{"compound": "tetragonal (P42/nmc) ZrO2 co-doped with 6.25 at.% Mg and 12.5 at.% Ta (cation basis)", "system": "fully relaxed Zr26Ta4Mg2O64 supercell, one special quasi-random structure", "method": "DFT-r2SCAN", "remark": "the same calculation in r2SCAN+rVV10 missed its lab check; the tetragonal cell is distorted, and is tetragonal only on average", "mean static k value at fixed strain": 57.7, "ε_min^S (static, smallest principal value)": 19.5, "middle principal static relative permittivity at fixed strain": 62.8, "ε_max^S (static, largest principal value)": 90.7}
{"compound": "monoclinic (P21/c) HfO2 with Lu on 6.25% of the cation sites and compensating vacancies on 1.56% of the O sites", "system": "clamped to the polar phase's (111) plane at +2% biaxial strain, in its own lowest orientation, one quasi-random Hf30Lu2O63 cell", "method": "DFT-PBEsol", "remark": "not checked against measurements", "mean static k value at fixed strain": 18.9, "clamped out-of-plane static dielectric constant, long axis tilted ~55° and 2-fold axis ~55° from the film normal, the normal lying within the obtuse angle": 19.4, "tr(ε_∞)/3": 5.04, "ε_min^S (static, smallest principal value)": 15.8, "middle principal static relative permittivity at fixed strain": 19.9, "ε_max^S (static, largest principal value)": 21.0}